rubidium hexafluorozirconate (Rb2ZrF6) in P-3m1, #164, S on the F site (S_F), 1/18 substitution by r2SCAN+rVV10 (remark: doubtful: it includes the strain energy of another functional's geometry) -> substitutional energy 5.82 eV
breyite (CaSiO3) in P-1, Bi substituting for Si (site 1 of 3), 1 in 6 by r²SCAN -> substitutional energy 8.07 eV
trirutile nickel tantalate, Sn on the Ni site (Sn_Ni), 1/4 substitution by r²SCAN -> substitutional energy 1.64 eV
tellurium dioxide (TeO2) in Ima2, #46, S on the O site (S_O) (site 2 of 3), 1/32 substitution by PBEsol -> substitutional energy 2.56 eV
ScIn3GaN5 in R3m, #160, Sn on the In site (Sn_In) (site 1 of 3), 1/9 substitution by HSE06 (remark: doubtful: it includes the strain energy of another functional's geometry) -> substitutional energy 0.70 eV
YAG (YAG), Sc on the Y site (Sc_Y), 1/12 substitution by SevenNet-0 (machine-learned potential) -> substitutional energy 0.63 eV
SrTa4O11 in P6322, Pb substituting for Ta (site 2 of 2), 1 in 8 by r2SCAN+rVV10 -> substitutional energy 9.72 eV
CsCl-type CoGa, Sn on the Co site (Sn_Co), 1/16 substitution by rev-vdW-DF2 (remark: doubtful: it includes the strain energy of another functional's geometry) -> substitutional energy 3.58 eV